Within r²SCAN, AgCu3Zn4 (P4/mmm, #123) (-0.75% uniaxial strain along [001]) (remark: doubtful: the k-mesh, or the interpolation on it, may be too coarse) is found to have a d_min(Ag–first shell) of 2.664 Å and a mean lateral strain ε_lat of 0.291 %.